Simulation summary

Q: What does B2GP-PLYP-D3(BJ)//ωB97X-D3(BJ) give for the gas-phase dissociative ionization e⁻ + SeMe(SiH3) → SeMe⁺ + SiH3 + 2 e⁻ (remark: not checked against measurements)?
A: The thermochemical threshold energy at 0 K is 11.91 eV.

Task: estimate the B2GP-PLYP-D3(BJ)//ωB97X-D3(BJ) result for the gas-phase dissociative electron attachment e⁻ + SiH3(dmae) → SiH3⁻ + dmae (dmae: 2-dimethylaminoethoxo) (remark: not checked against measurements).
Answer: thermochemical threshold energy at 0 K 3.55 eV

Q: What does r2SCAN-D4//ωB97X-D3(BJ) give for the gas-phase dissociative electron attachment e⁻ + HNEtMe → CH3NHCHCH3⁻ + H (parent molecule: ethylmethylamine) (remark: not checked against measurements)?
A: The thermochemical threshold energy at 0 K is 4.15 eV.

Q: What does ωB97M-V//ωB97X-D3(BJ) give for the gas-phase electron-impact dissociative ionization YBr2 + e⁻ → Br⁺ + YBr + 2e⁻ (remark: not checked against measurements)?
A: The thermochemical threshold energy at 0 K is 15.88 eV.

Task: estimate the CCSD(T)//ωB97X-D3(BJ) result for the gas-phase dissociative electron attachment e⁻ + BMe2(SMe) → BMe(SMe)⁻ + CH3 (remark: not checked against measurements).
Answer: thermochemical threshold energy at 0 K 3.75 eV

Q: What does B2GP-PLYP-D3(BJ)//ωB97X-D3(BJ) give for the gas-phase dissociative ionization e⁻ + 4-ClC6H4NH2 → C6H6N (SMILES Nc1cc[c]cc1) + Cl⁺ + 2 e⁻ (parent molecule: 4-chloroaniline) (remark: this method's mean absolute error is over its lab check's limit)?
A: The thermochemical threshold energy at 0 K is 17.07 eV.

Task: estimate the ωB97M-V//ωB97X-D3(BJ) result for the gas-phase ion-pair formation e⁻ + Fe(CO)4(NH3) → Fe(CO)4⁻ + NH3⁺ + e⁻ (remark: not checked against measurements; the double hybrid and the other functionals disagree).
Answer: thermochemical threshold energy at 0 K 9.07 eV

Q: What does CCSD(T)//ωB97X-D3(BJ) give for the gas-phase ion-pair formation e⁻ + HfCpCl2 → HfCpCl⁺ + Cl⁻ + e⁻ (remark: not checked against measurements)?
A: The thermochemical threshold energy at 0 K is 8.24 eV.

Task: estimate the B2GP-PLYP-D3(BJ)//ωB97X-D3(BJ) result for the gas-phase dissociative electron attachment e⁻ + PH2(OEt) → PH(OEt) + H⁻ (remark: not checked against measurements).
Answer: thermochemical threshold energy at 0 K 2.70 eV

Task: estimate the PBE0-D3(BJ)//ωB97X-D3(BJ) result for the gas-phase dissociative ionization e⁻ + SnMe2I → SnMeI + CH3⁺ + 2 e⁻ (remark: not checked against measurements).
Answer: thermochemical threshold energy at 0 K 11.41 eV

Q: What does r2SCAN-D4//ωB97X-D3(BJ) give for the gas-phase ion-pair formation e⁻ + SnMe2(vinyl) → SnMe2⁺ + C2H3⁻ + e⁻ (remark: not checked against measurements)?
A: The thermochemical threshold energy at 0 K is 9.06 eV.

Task: estimate the ωB97M-V//ωB97X-D3(BJ) result for the reaction TaClBr2(g) + e⁻ → TaClBr⁺(g) + Br(g) + 2e⁻ (remark: not checked against measurements; a ground state's spin is unsure).
Answer: thermochemical threshold energy at 0 K 11.69 eV

Task: estimate the ωB97M-V//ωB97X-D3(BJ) result for the RuCl + H⁻ channel of DEA to gaseous RuHCl (remark: not checked against measurements; a ground state's spin is unsure).
Answer: thermochemical threshold energy at 0 K 1.49 eV

Task: estimate the B2GP-PLYP-D3(BJ)//ωB97X-D3(BJ) result for the gas-phase dissociative electron attachment e⁻ + Sb(vinyl)Cl2 → SbCl2⁻ + C2H3 (remark: not checked against measurements; a ground state's spin is unsure).
Answer: thermochemical threshold energy at 0 K 1.01 eV

Task: estimate the ωB97M-V//ωB97X-D3(BJ) result for electron-attachment-induced OH loss from gas-phase PO2(OH) giving PO2⁻ (remark: not checked against measurements).
Answer: thermochemical threshold energy at 0 K 1.11 eV

Task: estimate the B2GP-PLYP-D3(BJ)//ωB97X-D3(BJ) result for the gas-phase dissociative ionization e⁻ + GaMeF2 → GaMeF⁺ + F + 2 e⁻ (remark: not checked against measurements).
Answer: thermochemical threshold energy at 0 K 12.75 eV